beryllium- and hafnium-codoped wurtzite GaN, with 12.5% and 12.5% of cation sites occupied, respectively, cell and ions relaxed to zero stress, one Ga36Be6Hf6N48 SQS cell, single ferroelectric domain by r2SCAN+rVV10 (remark: this method missed its lab check) => d33 9.0 pm/V, d31 -3.6 pm/V, d15 -2.5 pm/V, d33,f piezo coefficient of a clamped thin film (c-axis direction) 6.00 pm/V
polar orthorhombic (Pca21) Hf0.5Zr0.5O2 with Ge on 6.25% of the cation sites and uncompensated vacancies on 1.56% of the O sites, stress-free, one quasi-random Hf15Zr15Ge2O63 cell, single domain, axis 1 the long one and 3 along the polarization as counted from fluorite by r²SCAN (remark: not checked against measurements) => d33 -2.3 pm/V, d31 -4.5 pm/V, d32 -2.1 pm/V, d15 -6.9 pm/V, d24 9.7 pm/V, d33,f piezo coefficient of a clamped thin film (c-axis direction) -4.09 pm/V